First-principles data

unsupported 8-cation-layer (101) slab cleaved from ferroelectric o-ZrO₂ (Pca21), c as the polar axis, uptake of 5 H₂O per surface in a 37 Å² cell by r2SCAN+rVV10 (remark: not checked against measurements; it may have no barrier to the lower form; only metastable) -> polar displacement in the film's middle as a share of the bulk's (along the bulk's direction) 52 %, polar displacement of the cations relative to the anions in the film's middle (in-plane magnitude) 0.149 Å, polar displacement of the cations relative to the anions in the film's middle (toward the positive face) 0.065 Å
unsupported 6-cation-layer (100) slab cleaved from ferroelectric o-HfO₂ (Pca21), top and bottom surfaces each losing 1 O per 25 Å² cell and gaining 2 F per O lost, polar direction c by r2SCAN+rVV10 (remark: not checked against measurements) -> polar displacement in the film's middle as a share of the bulk's (along the bulk's direction) 95 %, polar displacement of the cations relative to the anions in the film's middle (in-plane magnitude) 0.272 Å, polar displacement of the cations relative to the anions in the film's middle (out-of-plane magnitude) 0.000 Å
unsupported 8-cation-layer (011) slab cleaved from ferroelectric o-Hf₀.₅Zr₀.₅O₂ (Pca21), polar axis c, Hf and Zr in alternate planes, in-plane lattice relaxed, with areas as cut, with 1 × (OH⁻ added on the positive face and H⁺ added on the negative face) per 37 Å² cell by r2SCAN+rVV10 (remark: not checked against measurements) -> polar displacement in the film's middle as a share of the bulk's (along the bulk's direction) 111 %, polar displacement of the cations relative to the anions in the film's middle (in-plane magnitude) 0.227 Å, polar displacement of the cations relative to the anions in the film's middle (toward the positive face) 0.226 Å